DFT results

r²SCAN gives Mo5Si3 in I4/mcm (W5Si3-type crystal, [001] tensile test, cell otherwise free to relax) (remark: past the first instability in r2SCAN) a volumetric strain at a tensile strain of 40% of 22.3 %, a volumetric strain at a tensile strain of 42.5% of 23.7 % and a volumetric strain at a tensile strain of 45% of 25.1 %.
RPBE gives C diffusion along the coincidence interface of Rh(111) with N-terminated WC-type TaN(0001) (16:13 supercell match, relative rotation 13.9°, with the strain (1.5% and 1.5%) applied to TaN) (remark: the same calculation in r2SCAN missed its lab check; an idealized interface) a segregation energy from the Rh lattice interior, most stable bulk site as reference (negative = stable segregation) of -0.37 eV.